LDA gives H2InBr5 (P1) a calculated band gap of 2.5 eV.
GGA-PBEsol predicts that TaAs (I41md) (at 4 GPa) has a change in volume of -2.026 %.
evGW0@PBEsol gives Li2SiS3 (Cmc21) (at 6 GPa) a calculated band gap of 4.9 eV.
PBEsol+SOC predicts that CuMg2As2O8 (P-1) has a magnetic moment of 0.1 μB/atom.
GGA-PBEsol gives ZnVN2 (R-3m) a lowest optical phonon at the zone centre (negative if imaginary) of 93.25 cm⁻¹.
LDA predicts that La2Cl3I3 (P-6) (remark: doubtful: it includes the strain energy of another functional's geometry) has a formation energy of -2.3 eV/atom.
HSE06 predicts that AuSn (P21/m) has a lowest optical phonon at the zone centre (negative if imaginary) of 41.16 cm⁻¹.
MACE-MPA-0 (machine-learned potential) gives Rb3P (P63/mmc) a lowest optical phonon at the zone centre (negative if imaginary) of 36.87 cm⁻¹.
r²SCAN predicts that NiAs-type IrSn (+1% biaxial strain in the (11-20) plane) has a lowest optical phonon at the zone centre (negative if imaginary) of 99.63 cm⁻¹.
r2SCAN+D3(BJ) predicts that La2InGaO6 (R-3) (remark: doubtful) has a hole mass (harmonic mean over directions) of 1.498 m_e.
HSE06 gives RuGe2 (Pnnm) a lowest optical phonon at the zone centre (negative if imaginary) of -79.49 cm⁻¹.
HSE06 predicts that Cs2HgPo2 (C2/m) (+0.5% uniaxial strain along [001]) has a calculated smallest direct gap of 1.821 eV.
r²SCAN gives Ta4AuC2S (P-6m2) a resistivity from phonons at 300 K (in the basal plane) of 30.95 μΩ cm, a resistivity from phonons at 300 K (along c) of 79.88 μΩ cm, an electron-phonon coupling constant λ of 0.480 and an electrons' mean free path at 300 K of 5.008 nm.
GGA-PBEsol predicts that InBSb2 (P-4m2) (-0.8% uniaxial strain along [001]) has a lattice constant a of 4.064 Å, a lattice constant c of 6.123 Å, a density of 6.060 g/cm³, a mean distance to the nearest neighbour of 2.461 Å, a shortest distance from In to its first shell of neighbours of 2.749 Å and a longest distance from In to its first shell of neighbours of 2.749 Å.
GGA-PBEsol gives Pt2Cu3Al3 (P-62m) (on the lattice of Ni2Cu3Al3) a density of states within about 0.2 eV of the Fermi level of 0.252 states/eV per atom.
r²SCAN predicts that Ba4Cd2BiAsSb2 (Pm) has a mean distance from the Cd site to its first shell of neighbours of 3.117 Å.
GGA-PBEsol predicts that LaSc3S4 (Pm-3m) (+1.5% biaxial strain in the (001) plane) has a volume of 20 Å³/atom.
r²SCAN predicts that Li2Ga2S3Se (C2) has a density of 3.282 g/cm³, a lattice constant a of 11.80 Å and a β of the conventional cell of 118.1 °.
HSE06 predicts that ZrRhSb (F-43m) has a calculated smallest direct gap of 2.550 eV.
r2SCAN+SOC predicts that Lu3ScB8 (P6/mmm) has a volume of 11 Å³/atom.
HSE06 gives LaAg2GeSi (I4mm) a volume of 20 Å³/atom.
DD-RSH-CAM predicts that K4ZnSb2 (R-3m) (+2% biaxial strain in the (10-10) plane, other dimensions held) has a calculated smallest direct gap of 1.893 eV.
GGA-PBEsol gives MgCN2 (R-3m) a volume of 11 Å³/atom.
r2SCAN+D3(BJ)+SOC predicts that HfMo2CN2 (I4mm) has a formation energy of -0.7 eV/atom.